Simulation summary

amorphous InGaZnO4 of low density (5.53 g/cm³), O atom (bonded to 1 In, 1 Ga and 2 Zn; 3.33 Å from the defect) at interstitial H (charge -1; as H on metal; nearest metals Zn at 1.6 Å, Zn at 1.7 Å, In at 3.2 Å, In at 3.4 Å and Zn at 3.4 Å) | LAK on r²SCAN geometries (remark: such values missed their lab check; a learned potential made the glass; usually not the lowest form at this charge) | NQCC C_Q for ¹⁷O: 1.36 MHz